Q: What does PBEsol give for a (101̄0) slab of hexagonal PdWP₂ [P6₃/mmc] (11.8 Å thick film)?
A: The specific surface energy is 1.58 J m⁻².